Simulation summary

According to r2SCAN, an O atom (bonded to 1 In and 2 Ga; to 1 In, 2 Ga and 1 Zn without the defect; 2.08 Å from the defect) at an O vacancy (charge +2; the missing O was bonded to 3 Ga and 1 Zn; nearest metals Ga at 2.1 Å, Ga at 2.3 Å, Ga at 2.3 Å, Zn at 2.4 Å and Ga at 3.0 Å) in amorphous In-Ga-Zn-O (In:Ga:Zn = 1:3:2) (remark: not checked against measurements; a learned potential made the glass; without the cell's charged background, about 0.2 eV higher per unit of positive charge; with the core hole its sign may differ) has an O 1s binding energy shift in the initial-state approximation, relative to the O mean in the pristine film of 1.23 eV and a change in the atom's initial-state O 1s binding energy on introducing the defect of 0.60 eV.
According to PBEsol on HSE06 geometries, a Nᵢ-Ge_Ga pair in wurtzite GaN (charge +1, spin 1/2, about C1 symmetry, nucleus: Ge with 4 N at 1.80 to 1.88 Å, part of the defect, 2.66 Å from the atom with the most spin) (remark: the sign means little, as η is near 1) has a C_Q(⁷³Ge) of 14.4 MHz.
According to RPBE//rev-vdW-DF2, the reaction SiI* → I* + Si* on Si/Ti-terminated Ti5Si3(0001) (remark: the program warned about an electronic state; the saddle is mainly another motion than the bond's breaking) has an E_TS − E_IS, with the adsorbed reactant as initial state of 0.62 eV.
According to r2SCAN (VASP), N interstitial at the (111) CTB in Au (Fm3̄m, #225) has a Bader charge on N at the most stable fault site of -0.7 e, a distance from N to its nearest Au neighbour at the most energetically favourable site in the fault of 2.075 Å, a QTAIM charge of N at a site remote from the fault of -0.7 e, a minimum N–Au distance far from the fault plane of 2.072 Å and a relaxation volume at a bulk-like site far from the fault plane of 13.8 Å³.
At the r2SCAN+rVV10 level, the reaction Si-O + CH3OH → Si-OCH3 + H-O of one molecule with one Si-O bond in Si₃₆O₇₅H₆ model of amorphous SiO₂ with a 1:6 OH-to-Si ratio (at one 1.64 Å bond picked as typical, with the attacked Si bonded to 4 O, and the leaving O to 2 Si at an angle of 132° to the bond) (remark: the glass is a bond-switching model; includes a lasting rearrangement of the glass) shows a zero-point energy correction to the pre-reaction complex energy (relative to the free gas and the empty glass) of 0.04 eV and a ZPE-corrected minus uncorrected reaction energy (both measured from the free gas and the empty glass) of 0.10 eV.
At the r2SCAN-D4/SMD//B3LYP-D4 level, the aqueous cleavage of the Si-N bond of Si(NHSiH3)(NH2)2-NH2 (a cluster model of silicon nitride) by F⁻ with NH4⁺ (3 further explicit waters, etchant at 1 mol/L, its parts already together, associative path) (remark: this method missed its lab check) shows a G_rel of the reactant complex (RC) at 25 °C, with the infinitely separated reactants set to zero of 21.5 kJ mol⁻¹, a G_rel of the 1st TS (forming Si–F bond, 25 °C, zero at separated reactants) of 36.3 kJ mol⁻¹, a Gibbs free energy change for forming the intermediate adduct from the separated reactants at 25 °C of -21.4 kJ mol⁻¹, a ΔG of TS2 vs. separated reactants (Si–N cleavage, 25 °C) of 3.8 kJ mol⁻¹ and a Gibbs free energy of the product complex relative to the separated reactants at 25 °C of -64.3 kJ mol⁻¹.
At the harmonic transition-state theory on optB88-vdW//rev-vdW-DF2 level, the AlHCl* → AlH* + Cl* step on a η2-CuAl(001) slab with Al/Cu termination, Miller indices referred to axes b < c < a (remark: the same calculation in rev-vdW-DF2 missed its lab check on barriers; the saddle has no imaginary mode on a rigid slab) shows a log10(k_1/s⁻¹), forward step, T = 200 °C of 9.0, a log10(k_1/s⁻¹), forward step, T = 300 °C of 9.5, a log10(k_1/s⁻¹), forward step, T = 400 °C of 9.9 and a log10 of the site-normalized backward rate constant in s⁻¹ at unit coverages, 300 °C of 8.4.
According to r2SCAN+rVV10, the reaction AlCH3(g) + H* → AlH(CH3)* (insertion in a surface bond) at a surface N atom on hydrogen-covered AlN(0001̄) (H on three top atoms in four, 1.00 nm² cell) has a TS bond length of the new Al-N bond of 3.14 Å, a TS bond length of the new Al-H bond of 1.90 Å, a saddle-point distance R(N···H) of the bond broken in the reaction of 1.50 Å and a transition-state ν_imag (lower bound) of 1249 cm⁻¹.
According to r2SCAN+rVV10//rev-vdW-DF2, iodine loss from adsorbed SiI₄ (SiI₄* → SiI₃* + I*) on the Mo/Si-terminated (110) slab of tetragonal MoSi₂ (remark: not checked against measurements) has an energy of reaction with all species adsorbed separately of -0.88 eV.
According to ωB97M-V/SMD//B3LYP-D4, the second reaction intermediate for cleavage of the Si–N bond in Si(NH₂)₃-NH₂ (silicon nitride cluster model) by OH⁻ in aqueous solution (6 further explicit waters, etchant at 1 mol/L, associative path; at this point: adduct) has a Si–N(leaving group) Wiberg bond index of 0.62, a charge of the central Si in Knizia's intrinsic atomic orbital scheme of 1.71 e, a leaving-nitrogen IAO charge of -0.98 e and a Si-O Wiberg bond order (new bond) of 0.70.
According to r2SCAN, a Nb_Si center in Ti₃SiC₂ (P6₃/mmc, #194) (remark: not checked against measurements) has a solution energy of Nb relative to bulk Nb and bulk Si of 1.49 eV.
At the rev-vdW-DF2 level, HfCp2Me2 adsorbed on bare θ-TaN(0001), ending in Ta (coverage 1.12 per nm², intact) (remark: the same calculation in r2SCAN+rVV10 missed its lab check; partly dissociated, with a bond stretched by over 18%; the surface is metastable, as it has a lower form; at best metastable, as a reacted form is lower in r2SCAN+rVV10) shows an adsorption energy E_ads (negative = exothermic) of -3.01 eV.
At the ωB97M-V/C-PCM//B3LYP-D4 level, the aqueous cleavage of the Si-O bond of Si(CF3)(OH)2-OSiH3 (a cluster model of a low-k film or a silane's monolayer) by H3PO4 (3 further explicit waters, etchant at 1 mol/L, an alternative to the lowest path found, associative path) (remark: this method missed its lab check) shows a maximum Gibbs energy rise from the reactants or any minimum to a later transition state at 25 °C of 46.7 kJ mol⁻¹.
At the LAK on r2SCAN geometries level, a Ga atom (bonded to 4 O; 3.55 Å from the defect) at interstitial H (charge -1; as H on metal; nearest metals Zn at 1.6 Å, Zn at 1.7 Å, Ga at 3.2 Å, Ga at 3.2 Å and Ga at 3.5 Å) in amorphous Ga-Zn oxide (Ga:Zn = 1:1) (remark: such values missed their lab check; a learned potential made the glass; usually not the lowest form at this charge; includes a lasting rearrangement of the glass) shows a gallium-71 quadrupolar coupling C_Q of -11.4 MHz.
According to PBE0-D3(BJ)/SMD//B3LYP-D4, the aqueous oxidation of the Si-Si bond of SiF3-SiH2CH3 (a cluster model of carbon-doped silicon) by peracetic acid (3 further explicit waters, etchant at 1 mol/L, multistep oxidation) (remark: this method missed its lab check; the change with temperature is unreliable) has a log10(k_Eyring/s⁻¹) per bond at 80 °C with 1 mol/L etchant of 4.8.
According to PBEsol, a Sn_Co center in Co (Fm3̄m, #225) (remark: the same calculation in RPBE missed its lab check) has an elastic dipole P, with P_ij = P δ_ij (positive for expansion of the host) of 12.1 eV.